| Compound | Space group | System | Theory | Remark | Result | measured |
|---|---|---|---|---|---|---|
| PdTi | P4/mmm | point defect Cu_Pd, 1 in 16 | r²SCAN+rVV10 | - | substitution energy 1.01 eV | - |
| TaIrSi | F-43m | As substituting for Si, 1 in 16 | DFT (r2SCAN) | doubtful: the moment doesn't fit the electron count, so bands are partly filled on this k-mesh | net spin moment of the cell 0.778 μB; largest spin moment on one atom 0.039 μB | - |
| Co₃IrNi₂ | P3m1 | (112̄0) surface plane, 6.4 Å film | DFT (r2SCAN) | - | theoretical band gap 0.00 eV | - |
| aluminium oxychloride (AlOCl) | - | 2D sheet | HISS | - | theoretical widest gap near the Fermi level 6.683 eV; theoretical gap between filled and empty levels 6.683 eV | - |
| Se₂Y₃ | R3̄c | (101̄1) surface plane, 14.2 Å film | DFT (PBEsol) | - | theoretical band gap 0.00 eV | - |
| TiRuGe | Pnma | neutral Ru-on-Ti antisite, 24-atom cell | DFT (PBEsol) | - | density of states within about 0.4 eV of the Fermi level 0.593 states/eV per atom | - |
| O₈P₂W | C2/m | point defect Si_P (site 2 of 2), 1 in 8 | hybrid DFT (HSE06) | - | theoretical gap between filled and empty levels 2.260 eV; net spin moment of the cell 1 μB; largest spin moment on one atom 0.458 μB | - |
| In₃Ir₂ | P3̄m1 | - | DFT (PBEsol) | - | formation energy -0.11 eV/atom | - |
| WMo2S5Te | Cm | sheet, 1 layer | DFT (PBEsol) | doubtful: it includes the strain energy of another functional's geometry | formation energy -0.80 eV/atom | - |
| L12 titanium trialuminide | - | point defect Pb_Ti, 25% Pb | r²SCAN+SOC | - | density of states within about 0.4 eV of the Fermi level 0.446 states/eV per atom | - |
| CaB2H8 | P42/m | - | DFT (r2SCAN) | - | lattice constant a 6.655 Å; lattice constant c 4.374 Å | a = 6.947, c = 4.366 Å (β) |
| ordered SnAs₀.₈P₀.₂ | I4/mmm | - | HISS | - | theoretical band gap 0.00 eV | - |
| AlPd₂Y₂ | P4/mbm | point defect Hᵢ×, 30-atom cell, from the pure elements | r²SCAN+SOC | doubtful: it includes the strain energy of another functional's geometry | formation energy -0.28 eV | - |
| Ga4AlIn3As4Sb4 | Cm | - | PET-OMAD-S (machine-learned potential) | - | bulk modulus 46 GPa | - |
| Hf2ZrC2N | Cm | - | DFT (PBEsol) | - | volume 12.1 Å³/atom | - |
| PbSSeSn | Cm | (010) surface plane, 10.6 Å film | hybrid DFT (HSE06) | - | mean distance to the nearest neighbour 2.631 Å; distance between the film's outermost nuclei 8.351 Å; shortest distance between two atoms 2.420 Å | - |
| A15 V3Si | Pm-3n | Pd substituting for Si, 1 in 8 | DFT (r2SCAN) | - | density of states within about 0.4 eV of the Fermi level 1.069 states/eV per atom | - |
| S₂Se₂V₅ | C2/m | - | r²SCAN+rVV10 | - | density of states within about 0.4 eV of the Fermi level 0.645 states/eV per atom | - |
| HfTiNi4 | F-43m | - | DFT (r2SCAN) | - | lattice constant a 6.758 Å | - |
| PtZn₃ | I4/mmm | point defect Pd_Pt, 1 in 9 | HISS | - | density of states within about 0.4 eV of the Fermi level 0.175 states/eV per atom | - |
| AuPtTi | - | film, in (001) orientation,, about 8 Å thick (on the ordered crystal's own axes), with Cu for the outermost Au | BEEF-vdW | - | density of states within about 0.2 eV of the Fermi level 1.061 states/eV per atom | - |
| Al₃Ga₂Mg₂ | C2/m | - | hybrid DFT (HSE06) | - | density of states within about 0.4 eV of the Fermi level 0.257 states/eV per atom | - |
| Ba₂HfO₆Ta | Fm3̄m | point defect Cs_Ba, 1 in 8 | PET-OMAD-S (machine-learned potential) | - | substitution energy 1.05 eV | - |
| ordered Hf₀.₅Zr₀.₅SiSe₄ | I4̄ | - | PET-OMat-S (machine-learned potential) | - | bulk modulus 77 GPa | - |